First-principles data

We ran r²SCAN on AgCoS2 in R-3m and found that its S-site V_zz is 3.16 ×10²¹ V/m², its (V_xx − V_yy)/V_zz at the S site is 0.00, its abs(C_Q) for S is 5.30 MHz and its highest-frequency S NQR line is 2.65 MHz.

When HfTi3Mn2 in P4/mmm is calculated with r²SCAN, the Hf-site V_zz is 2.47 ×10²¹ V/m², the (V_xx − V_yy)/V_zz at the Hf site is 0.00, the abs(C_Q) for Hf is 201 MHz, the highest-frequency Hf NQR line is 43.1 MHz, the Mn-site V_zz is 0.37 ×10²¹ V/m² and the (V_xx − V_yy)/V_zz at the Mn site is 0.00.

When H2TeU in Pmmn is calculated with r²SCAN, the H-site V_zz is -0.53 ×10²¹ V/m², the (V_xx − V_yy)/V_zz at the H site is 0.18, the abs(C_Q) for H is 0.036 MHz, the highest-frequency H NQR line is 0.029 MHz, the Te-site V_zz is 8.40 ×10²¹ V/m² and the (V_xx − V_yy)/V_zz at the Te site is 0.15.

When Ag3MnO4 in C2/c is calculated with r2SCAN+U, the Mn-site V_zz is 1.67 ×10²¹ V/m², the (V_xx − V_yy)/V_zz at the Mn site is 0.95, the abs(C_Q) for Mn is 13.3 MHz and the highest-frequency Mn NQR line is 3.55 MHz.

When CsRbAgP in Ama2 is calculated with r2SCAN+rVV10, the Cs-site V_zz is -6.43 ×10²¹ V/m², the (V_xx − V_yy)/V_zz at the Cs site is 0.06, the abs(C_Q) for Cs is 0.533 MHz, the highest-frequency Cs NQR line is 0.114 MHz, the Rb-site V_zz is -3.82 ×10²¹ V/m² and the (V_xx − V_yy)/V_zz at the Rb site is 0.20.

We ran r2SCAN+U on Ca2CeMoO6 in P21/c and found that its Ca-site V_zz is -2.72 ×10²¹ V/m², its (V_xx − V_yy)/V_zz at the Ca site is 0.63, its abs(C_Q) for Ca is 2.68 MHz, its highest-frequency Ca NQR line is 0.550 MHz, its Mo-site V_zz is -11.6 ×10²¹ V/m² and its (V_xx − V_yy)/V_zz at the Mo site is 0.21.

When Cs2PbF8 in C2/m is calculated with r²SCAN, the Cs-site V_zz is -2.90 ×10²¹ V/m², the (V_xx − V_yy)/V_zz at the Cs site is 0.40, the abs(C_Q) for Cs is 0.241 MHz, the highest-frequency Cs NQR line is 0.051 MHz, the Pb-site V_zz is -6.93 ×10²¹ V/m² and the (V_xx − V_yy)/V_zz at the Pb site is 0.48.

When CP2Te3Y6 in C2/m is calculated with r²SCAN, the C-site V_zz is 0.16 ×10²¹ V/m², the (V_xx − V_yy)/V_zz at the C site is 0.38, the P-site V_zz is 0.16 ×10²¹ V/m² and the (V_xx − V_yy)/V_zz at the P site is 0.77.

We ran r²SCAN on H6IrK2Na in Fm-3m and found that its K-site V_zz is 0.00 ×10²¹ V/m², its Na-site V_zz is 0.00 ×10²¹ V/m², its Ir-site V_zz is 0.00 ×10²¹ V/m², its H-site V_zz is 1.32 ×10²¹ V/m², its (V_xx − V_yy)/V_zz at the H site is 0.00 and its abs(C_Q) for H is 0.091 MHz.

When C14H18I2N2 in P21/c is calculated with r2SCAN+rVV10, the N-site V_zz is -1.57 ×10²¹ V/m², the (V_xx − V_yy)/V_zz at the N site is 0.37, the abs(C_Q) for N is 0.775 MHz, the highest-frequency N NQR line is 0.652 MHz, the I-site V_zz is 2.00 ×10²¹ V/m² and the (V_xx − V_yy)/V_zz at the I site is 0.58.

We ran r²SCAN on In4Ru in Im-3m and found that its Ru-site V_zz is 0.00 ×10²¹ V/m², its In-site V_zz is -25.4 ×10²¹ V/m², its (V_xx − V_yy)/V_zz at the In site is 0.00, its abs(C_Q) for In is 474 MHz and its highest-frequency In NQR line is 78.9 MHz.

When MnPt3Si4Sr2 in P-4m2 is calculated with r²SCAN, the Sr-site V_zz is 2.01 ×10²¹ V/m², the (V_xx − V_yy)/V_zz at the Sr site is 0.30, the abs(C_Q) for Sr is 14.8 MHz, the highest-frequency Sr NQR line is 2.45 MHz, the Mn-site V_zz is 1.96 ×10²¹ V/m² and the (V_xx − V_yy)/V_zz at the Mn site is 0.00.